{"formula": "amorphous Hf69Si23Y8 oxide", "xc": "r²SCAN with HSE06's shift", "remark": "a learned potential made the glass", "calculated Tauc gap [eV]": 5.576, "refractive index at 633 nm": 1.954}
{"formula": "amorphous Ta61Nb17Bi11Ge11 oxide", "xc": "r²SCAN+rVV10", "remark": "a learned potential made the glass", "Cahill-Pohl minimum thermal conductivity at 300 K [W/(m K)]": 0.74, "Cahill-Pohl minimum thermal conductivity at high temperature [W/(m K)]": 0.79, "longitudinal speed of sound [km/s]": 3.98, "transverse speed of sound [km/s]": 2.25}
{"formula": "amorphous tantalum aluminum niobium hafnium oxide (Al/(Ta+Al+Nb+Hf) = 0.18, Nb/(Ta+Al+Nb+Hf) = 0.16, Hf/(Ta+Al+Nb+Hf) = 0.11)", "xc": "r²SCAN+rVV10", "remark": "a learned potential made the glass", "mean Born charge (Al) [e]": 3.30, "mean Born charge (Hf) [e]": 5.30, "mean Born charge (Nb) [e]": 5.83, "mean Born charge (O) [e]": -2.33, "mean Born charge (Ta) [e]": 5.83}
{"formula": "amorphous Ge34Te35Se31", "xc": "r²SCAN+rVV10", "remark": "a learned potential made the glass; this method failed its lab check; its conductivities tend to be low", "Allen-Feldman thermal conductivity at 300 K [W/(m K)]": 0.138, "thermal diffusivity at 300 K [mm²/s]": 0.110}
{"formula": "amorphous In17Sn9Se74", "xc": "r²SCAN with HSE06's shift", "remark": "a learned potential made the glass; this method failed a lab check: Tauc gap, between like materials", "calculated Tauc gap [eV]": 1.072}
{"formula": "a-Si7N3 (mass density 2.607 g cm⁻³)", "xc": "r²SCAN+rVV10", "remark": "a learned potential made the glass; this method failed its lab check; its conductivities tend to be low", "Allen-Feldman thermal conductivity (100 K) [W/(m K)]": 0.439, "Allen-Feldman thermal conductivity (150 K) [W/(m K)]": 0.626, "Allen-Feldman thermal conductivity (200 K) [W/(m K)]": 0.745, "Allen-Feldman thermal conductivity (250 K) [W/(m K)]": 0.821, "Allen-Feldman thermal conductivity (400 K) [W/(m K)]": 0.931, "Allen-Feldman thermal conductivity (500 K) [W/(m K)]": 0.963}
{"formula": "amorphous Hf48Sr22Al20Ba10 oxide", "xc": "r²SCAN+rVV10", "remark": "a learned potential made the glass", "mean Born charge (Al) [e]": 2.73, "mean Born charge (Ba) [e]": 2.76, "mean Born charge (Hf) [e]": 4.52, "mean Born charge (O) [e]": -2.25, "mean Born charge (Sr) [e]": 2.54}
{"formula": "amorphous aluminum calcium barium silicon oxide (Ca/(Al+Ca+Ba+Si) = 0.26, Ba/(Al+Ca+Ba+Si) = 0.08, Si/(Al+Ca+Ba+Si) = 0.06)", "xc": "r²SCAN", "remark": "a learned potential made the glass", "static dielectric constant": 9.798}
{"formula": "amorphous Ge22Sb9Te45Se24", "xc": "r²SCAN+rVV10", "remark": "a learned potential made the glass; this method failed its lab check; its conductivities tend to be low", "Allen-Feldman thermal conductivity (600 K) [W/(m K)]": 0.141}
{"formula": "a-LaHfON (19.3 at.% La, 18.5 at.% Hf, 54.7 at.% O and 7.5 at.% N)", "xc": "r²SCAN+rVV10", "remark": "a learned potential made the glass", "density [g/cm³]": 7.724, "Young's modulus [GPa]": 110.460, "mean coordination of the cations": 6.390, "mean bond length [Å]": 2.318, "formation energy [eV/atom]": -3.479}
{"formula": "a-La2O3", "case": "Se incorporated on the O site (Se(O)), averaged over sites", "xc": "HSE", "remark": "this method failed its lab check; a learned potential made the glass; the carrier often lies away from the defect", "transition level above valence band (0/-1) [eV]": 4.14, "transition level below conduction band (0/-1) [eV]": 0.56}
{"formula": "amorphous zinc indium silicon gallium oxide (In/(Zn+In+Si+Ga) = 0.26, Si/(Zn+In+Si+Ga) = 0.15, Ga/(Zn+In+Si+Ga) = 0.13)", "xc": "r²SCAN+rVV10", "remark": "a learned potential made the glass; this method failed its lab check; its conductivities tend to be low", "Allen-Feldman thermal conductivity (600 K) [W/(m K)]": 0.789}
{"formula": "a-Te-Cu-As-Se (30 at.% Cu, 10 at.% As and 6 at.% Se, balance Te)", "xc": "r²SCAN+rVV10", "remark": "a learned potential made the glass", "harmonic heat capacity (100 K) [J/(g K)]": 0.197, "harmonic heat capacity (150 K) [J/(g K)]": 0.223, "harmonic heat capacity (200 K) [J/(g K)]": 0.233, "harmonic heat capacity (250 K) [J/(g K)]": 0.239, "harmonic heat capacity (300 K) [J/(g K)]": 0.242, "harmonic heat capacity (400 K) [J/(g K)]": 0.245}
{"formula": "a-B0.118C0.882:H (15 at.% H, mass density 2.943 g cm⁻³)", "xc": "r²SCAN+rVV10", "remark": "a learned potential made the glass; the glass is under strong stress", "harmonic heat capacity (500 K) [J/(g K)]": 1.34, "harmonic heat capacity (600 K) [J/(g K)]": 1.55}
{"formula": "a-Al3NO3", "case": "interstitial F atom (F(i))", "xc": "HSE", "remark": "this method missed its lab check in oxides; a learned potential made the glass; only 3 of 6 sites gave a value", "standard deviation over sites of the vertical level above valence band (charge 0 to -1) [eV]": 0.25}
{"formula": "a-Se-Te-Ge (29 at.% Te and 23 at.% Ge, balance Se)", "xc": "r²SCAN+rVV10", "remark": "a learned potential made the glass; this method failed its lab check; its conductivities tend to be low", "Allen-Feldman thermal conductivity at 300 K [W/(m K)]": 0.123, "thermal diffusivity at 300 K [mm²/s]": 0.102}
{"formula": "a-Sc2O3", "case": "electrons trapped by the film itself, averaged over sites", "xc": "HSE", "remark": "this method missed its lab check; a learned potential made the glass", "vertical level above valence band (charge -1 to 0) [eV]": 3.86, "vertical level below conduction band (charge -1 to 0) [eV]": 1.63, "vertical level above valence band (charge -2 to -1) [eV]": 4.60, "vertical level below conduction band (charge -2 to -1) [eV]": 0.88}
{"formula": "amorphous Al63Y37 oxide", "xc": "r²SCAN with HSE06's shift", "remark": "a learned potential made the glass", "calculated Tauc gap [eV]": 5.697, "refractive index at 633 nm": 1.799}
{"formula": "amorphous Ta77Ti16Nb7 oxide", "xc": "r²SCAN+rVV10", "remark": "a learned potential made the glass", "Cahill-Pohl minimum thermal conductivity at 300 K [W/(m K)]": 0.81, "Cahill-Pohl minimum thermal conductivity at high temperature [W/(m K)]": 0.88, "longitudinal speed of sound [km/s]": 4.28, "transverse speed of sound [km/s]": 2.37}
{"formula": "a-SiC5.667 (mass density 2.808 g cm⁻³)", "xc": "r²SCAN+rVV10", "remark": "a learned potential made the glass", "pressure [GPa]": 2.3}
{"formula": "a-B0.391C0.333N0.275:H (31 at.% H, mass density 2.721 g cm⁻³)", "xc": "r²SCAN+rVV10", "remark": "a learned potential made the glass; the glass is under strong stress", "harmonic heat capacity (100 K) [J/(g K)]": 0.108, "harmonic heat capacity (150 K) [J/(g K)]": 0.262, "harmonic heat capacity (200 K) [J/(g K)]": 0.448, "harmonic heat capacity (250 K) [J/(g K)]": 0.650, "harmonic heat capacity (300 K) [J/(g K)]": 0.853, "harmonic heat capacity (400 K) [J/(g K)]": 1.22}
{"formula": "amorphous As30Sb24Te26Se20", "xc": "r²SCAN+rVV10", "remark": "a learned potential made the glass; its conductivities tend to be high", "Cahill-Pohl minimum thermal conductivity at 300 K [W/(m K)]": 0.26, "Cahill-Pohl minimum thermal conductivity at high temperature [W/(m K)]": 0.26, "longitudinal speed of sound [km/s]": 2.27, "transverse speed of sound [km/s]": 1.22}
{"formula": "amorphous aluminum zirconium hafnium oxide (Zr/(Al+Zr+Hf) = 0.26, Hf/(Al+Zr+Hf) = 0.18)", "xc": "r²SCAN+rVV10", "remark": "a learned potential made the glass", "mean Born charge (Al) [e]": 2.94, "mean Born charge (Hf) [e]": 4.70, "mean Born charge (O) [e]": -2.19, "mean Born charge (Zr) [e]": 4.85}
{"formula": "amorphous Ni53Fe17Co16B14", "xc": "r²SCAN", "remark": "a learned potential made the glass; some cells are partly ordered; this method failed its lab check", "vibrational thermal conductivity at 300 K [W/(m K)]": 0.96}